First-principles data

tetragonal Pd14SnTe (space group P4/mmm, no. 123); HSE; computed band gap Eg: 0.00 eV